Calculated properties

- NiCu3 (Pm-3m), on the lattice of PtCu3: PBE largest spin moment on one atom 0.000 μB
- titanium difluoride (Fm-3m): LDA largest spin moment on one atom 1.731 μB